Simulation summary

[LAK] CdFeO2 [P4/mmm]: density of states within about 0.2 eV of the Fermi level = 0.272 states/eV per atom, mean Fermi velocity = 3.864 10⁵ m/s, spin polarisation near the Fermi level = -56.75 %, largest spin moment on one atom = 3.594 μB
[r²SCAN] rutile IrO2: density of states within about 0.2 eV of the Fermi level = 0.464 states/eV per atom
[PBE] β-LiPb [Pm-3m]: density of states within about 0.2 eV of the Fermi level = 0.354 states/eV per atom, mean Fermi velocity = 13.69 10⁵ m/s
[LDA] tetragonal CdSnS2 [No. 99], on the lattice of SnZnS2 (remark: doubtful): density of states within about 0.2 eV of the Fermi level = 0.201 states/eV per atom